1. FeGe2 (No. 123), H_i: r2SCAN binding energy of a single interstitial H atom -0.74 eV, volume occupied by a single inserted H atom 0.6 Å³, H-induced change in net cell magnetic moment (one atom added) -1.49 Bohr magnetons